Calculated properties

We ran r²SCAN+rVV10 on Ru2O2BrCl3 in C2 and found that its mean Ru-site bond distance (CN = 2) is 1.827 Å.